Lu2Ru2Al in #15 / BEEF-vdW / E_f: -0.49 eV atom⁻¹
NaAu(IO3)4 in #5 / DFT-r2SCAN / E_f: -0.42 eV atom⁻¹
BaHo2BeO5 in #127 / DFT-r2SCAN / E_f: -3.31 eV atom⁻¹
Nb10Ge7 in #162 / DFT-r2SCAN / E_f: -0.52 eV atom⁻¹
CsIrSn4 in #140 / DFT-PBE / E_f: -0.24 eV atom⁻¹
ZrHg in #123 / r²SCAN+rVV10 / E_f: -0.28 eV atom⁻¹
ZrCu5Sb in #129 / DFT-r2SCAN / E_f: -0.17 eV atom⁻¹
bismuth selenobromide (BiSeBr) in #62 / r²SCAN+rVV10 / E_f: -0.63 eV atom⁻¹
AcThB2C2 in C2/m / DFT-r2SCAN / E_f: -0.44 eV atom⁻¹
BaSbF5 in Pbcm / r²SCAN+rVV10 / E_f: -3.31 eV atom⁻¹
LuCuGa3 in #129 / DFT-r2SCAN / E_f: -0.42 eV atom⁻¹
CsTh3As4 in R-3m / DFT-r2SCAN / E_f: -1.38 eV atom⁻¹
Cd3GeSe5 in #20 / r²SCAN+rVV10 / E_f: -0.58 eV atom⁻¹
LiIr3 in P-3m1 / r²SCAN+rVV10 / E_f: 0.03 eV atom⁻¹
Sc2Pd2Hg in #99 / r²SCAN+rVV10 / E_f: -0.71 eV atom⁻¹
LaSbOSe2 in P4/nmm / r²SCAN+rVV10 / E_f: -1.88 eV atom⁻¹
SmPdAu2 in #123 / DFT-r2SCAN / E_f: -0.65 eV atom⁻¹
ScTe2 in #164 / r²SCAN+D4 / E_f: -1.04 eV atom⁻¹
Sb3O4Cl in #13 / DFT-r2SCAN / E_f: -1.37 eV atom⁻¹
Ca4Bi2Te in #55 / r²SCAN+rVV10 / E_f: -1.21 eV atom⁻¹
Th2N2ICl in #99 / DFT-r2SCAN / E_f: -2.21 eV atom⁻¹
half-Heusler MgCuBi / DFT-PBE / E_f: -0.13 eV atom⁻¹
Sr2DyCu3O6 in #123 / DFT-r2SCAN / E_f: -2.15 eV atom⁻¹
Pd3B in #62 / DFT-r2SCAN / E_f: -0.27 eV atom⁻¹